PBEsol predicts that In₂Al₄PSb₅ (Cm) has an energy of formation of -0.12 eV per atom. PBEsol gives LuInCr₂O₈ (P3̄m1) an energy of formation of -2.11 eV per atom. PBEsol gives Cs₂PbF₂I₄ (I4/mmm) (remark: doubtful: the gap is so narrow that the bands may be inverted) a mean electron mass of 0.34 electron masses. HSE06+D3 predicts that C4H6O2S2 (P-1) has a calculated smallest direct gap of 3.942 eV. HSE06+D3(BJ) gives CrRuTe (Cmcm) (pressure: 4 GPa) a calculated band gap of 0.00 eV. CAM-B3LYP predicts that Mg₆TiO₈ (Fm3̄m) ([001] axis strained uniaxially by +2%) has a calculated band gap of 8.75 eV. MACE-MPA-0 (machine-learned potential) gives ordered Sn₀.₅Ge₀.₅Te₂ (P4̄2c) an energy of formation of -0.08 eV per atom. WC predicts that TaAu (Cmme) has a calculated band gap of 0.00 eV. HSE06 gives Sr₃As₂ (R3̄c) a calculated band gap of 1.52 eV. BEEF-vdW predicts that TaAg₅ (P6̄2m) has a volume of 18.1 Å³ per atom. HISS gives PuCl₃ (P6₃/mmc) a net moment of 1.25 μB per atom. MACE-MPA-0 (machine-learned potential) predicts that Mg₂Ru₃O₈ (C2/m) has a lowest optical phonon at the zone centre (negative if imaginary) of 97.76 cm⁻¹.